With r2SCAN on HSE06 geometries, we obtain for N substituting for O complexed with Zn substituting for In in bixbyite In$_2$O$_3$ (No. 206) (charge -1, spin 1/2, on the In site with 6 O at a mean 2.19 Å, about C1 symmetry, nucleus: In with 1 N at 2.11 Å and 5 O at 2.20 to 2.23 Å, 2.11 Å from the atom with the most spin) (remark: the isotropic part lacks core polarization) a ¹¹⁵In isotropic hyperfine constant of -227 MHz and an axial hyperfine parameter b for indium-115 (with A∥ = a + 2b) of -3.33 MHz.